First-principles data

crystal  symmetry  case  functional  remark  result
MgCuAgI$_4$  I$\bar{4}$  -  DFT (PBEsol)  -  reciprocal of the direction-averaged inverse hole effective mass 0.673 m_0; G$_{VRH}$ 7.96 GPa; aggregate Young's modulus Y (VRH) 20.73 GPa; highest Gamma-point phonon wavenumber of the calculated cell 251.5 1/cm; enthalpy of mixing ΔH$_{mix}$ from the I$\bar{4}$2m end members MgCu$_2$I$_4$ and MgAg$_2$I$_4$ -0.570 meV per atom; Voigt-Reuss-Hill Poisson ratio ν$_{VRH}$ 0.302
MgZn$_2$S$_2$Se  Imm2  -  DFT-LDA  -  reciprocal of the direction-averaged inverse hole effective mass 0.429 m_0
NaSbSeS  P2/m  -  DFT (r2SCAN)  doubtful  reciprocal of the direction-averaged inverse hole effective mass 0.846 m_0
BiSbIn$_2$O$_6$  R3  -  DFT (r2SCAN)  -  reciprocal of the direction-averaged inverse hole effective mass 2.609 m_0; enthalpy of mixing ΔH$_{mix}$ from the R3c end members BiInO$_3$ and SbInO$_3$ 15.62 meV per atom
ZrSe2  R-3m  sheet, 4 layers  rVV10  doubtful: the gap is so narrow that the bands may be inverted  reciprocal of the direction-averaged inverse hole effective mass 0.185 m_0
AgAu$_2$VSe$_4$  P$\bar{4}$2m  -  SCAN+rVV10  -  reciprocal of the direction-averaged inverse hole effective mass 0.375 m_0
Bi$_3$SbS$_2$Te$_4$  Pm  -  DFT-LDA  doubtful: the gap is so narrow that the bands may be inverted  reciprocal of the direction-averaged inverse hole effective mass 0.187 m_0
BeZnS$_2$  I$\bar{4}$2d  -  DFT (r2SCAN)  -  reciprocal of the direction-averaged inverse hole effective mass 0.625 m_0